Calculated properties

RPBE//rev-vdW-DF2 run on reaction RuO(tmm)* → Ru(tmm)* + O* on Ru(10-11), tmm: trimethylenemethane finished: forward barrier Ea,fwd, referenced to the adsorbed reactant = 0.53 eV